Simulation summary

Q: What does r²SCAN+rVV10 give for the etch step HBr(g) → Br (on 3 Ti) + H (on 3 Ti) (HBr breaking its H-Br bond) on bare Ti(0001) (1.19 nm² cell) (remark: not checked against measurements; no saddle was found; r2SCAN+rVV10's magnetism here may be an artefact)?
A: The activation barrier (from the start of the path) is 0.00 eV.